Simulation summary

formula	symmetry	system	theory	remark	result
Au6GeBi2(0001) surface	P-3m1	d_slab = 17.4 Å	r2SCAN meta-GGA	-	DOS near EF (about ±0.2 eV) 0.351 states/eV per atom
PtIn5(110) surface	I4/mcm	d_slab = 7.0 Å	HSE06 hybrid DFT	-	DOS near EF (about ±0.2 eV) 0.360 states/eV per atom
MnAuZn2(100) surface	I-4m2	d_slab = 8.0 Å	HSE12s	-	DOS near EF (about ±0.2 eV) 0.324 states/eV per atom; spin polarisation near the Fermi level -19.12 %; largest on-site spin moment 4.673 μ_B
Ru4CuAl5	P4/m	-	GGA-PBEsol	-	DOS near EF (about ±0.2 eV) 0.351 states/eV per atom; G_VRH 114.5 GPa; VRH Young's modulus 288.0 GPa; elastic stiffness c11 335.8 GPa; elastic stiffness c12 124.0 GPa; elastic stiffness c13 130.8 GPa
Mo3MnGa2C2(11-20) surface	P3m1	d_slab = 6.0 Å	GGA-PBEsol	-	DOS near EF (about ±0.2 eV) 0.802 states/eV per atom; spin polarisation near the Fermi level -5.83 %; largest on-site spin moment 2.434 μ_B
LaYAgCu	-	(110) film, about 8 Å thick, with Au for the outermost Ag	HSE12s	-	DOS near EF (about ±0.2 eV) 0.703 states/eV per atom
Mn3P	Cmcm	(001) surface, 6.9 Å film	r2SCAN meta-GGA	not the ground state	DOS near EF (about ±0.2 eV) 0.588 states/eV per atom; spin polarisation near the Fermi level -24.27 %; largest on-site spin moment 4.059 μ_B
Ir2PdGa3(110) surface	P4/mmm	d_slab = 6.2 Å	HISS	-	DOS near EF (about ±0.2 eV) 0.365 states/eV per atom
Y6AuAg5(001) surface	P2/m	d_slab = 22.8 Å	GGA-PBEsol	-	DOS near EF (about ±0.2 eV) 0.739 states/eV per atom
BaCuCrAs2(100) surface	I-4m2	d_slab = 8.1 Å	HISS	-	DOS near EF (about ±0.2 eV) 0.183 states/eV per atom; spin polarisation near the Fermi level 98.44 %; largest on-site spin moment 3.484 μ_B
CaLaS2(110) surface	P4/mmm	d_slab = 8.6 Å	HSE06 hybrid DFT	doubtful	DOS near EF (about ±0.2 eV) 0.276 states/eV per atom
Y3Ir2NiAl3(10-10) surface	P-62m	d_slab = 6.0 Å	HSEsol	-	DOS near EF (about ±0.2 eV) 0.564 states/eV per atom